Computed values

| Compound | Symmetry | System | Theory | Remark | Result |
|---|---|---|---|---|---|
| rhombohedral HgGaSbTe(11-20) surface | R3m, #160 | 8.9 Å thin film | HSE06 | doubtful: it includes the strain energy of another functional's geometry | surface energy 0.27 J/m2 |
| tetragonal BeAg₂GeSe₄ | I-4, #82 | Cl_Se, substituted fraction x = 1/16 | PBEsol+D3(BJ) | - | total magnetic moment per cell 0.932 μB; maximum site-projected spin moment 0.126 μB |
| cubic Ag₄SnBi | F-43m, #216 | Si_Bi, substituted fraction x = 1/4 | PBEsol | doubtful | substitution energy E_sub 1.01 eV |
| orthorhombic CsBeBr₃ | Cmc2₁, #36 | - | DSH | - | computed max. energy gap near E_F 7.533 eV; computed highest occupied to lowest unoccupied eigenvalue gap 7.533 eV |
| RhNbO₄ | - | thin (001)-oriented layer, film thickness ~13 Å, plane indexed on the ordered lattice, S replacing the outermost O atoms | HISS+SOC | - | E_vac − E_CBM 5.28 eV |
| aluminum chloride | - | Pb_Al in a sheet, substituted fraction x = 1/8 | HSE06 | - | valence band maximum below the vacuum level 7.40 eV |
| tetragonal Y₂ScTe₂ | P4/mbm, #127 | - | r2SCAN+SOC | doubtful: it includes the strain energy of another functional's geometry | enthalpy of formation -1.13 eV atom⁻¹ |
| SnZnSeTe | - | sheet | SOGGA | doubtful | E_vac − E_CBM 4.50 eV |
| MgY2Ag | Fm-3m | neutral Mg-on-Ag antisite, 32-atom cell | r2SCAN | - | density of states N(E) averaged over approximately E_F ± 0.4 eV 0.894 states/eV per atom |
| monoclinic Sc₅GeSe₅(100) surface | C2/m, #12 | 5.7 Å thin film | PBEsol | - | density of states N(E) averaged over approximately E_F ± 0.2 eV 0.432 states/eV per atom |
| ScTaO4 | Pmn21 | - | SevenNet-0+D3(BJ) (machine-learned potential) | - | volume per atom 19.8 Å3/atom |
| TiMnRhGe | - | thin (110)-oriented layer, ~13 Å thick | r2SCAN | - | magnetization M 0.34 μB/atom |
| TlBi2Cl7 | P-1 | neutral Cl vacancy (site 2 of 7), 40-atom cell | LDA | - | computed max. energy gap near E_F 1.961 eV; computed highest occupied to lowest unoccupied eigenvalue gap 0.459 eV |
| Pd8Au2Te | C2/m | (100) surface, 6.9 Å film | PBEsol | - | density of states N(E) averaged over approximately E_F ± 0.2 eV 0.916 states/eV per atom |
| monoclinic In₃Al₂AsSb₄(100) surface | C2, #5 | 19.8 Å thin film | HSE06 | - | E_vac − E_CBM 3.75 eV |
| tetragonal RhNiP | P4/nmm, #129 | - | BEEF-vdW | - | enthalpy of formation -0.64 eV atom⁻¹ |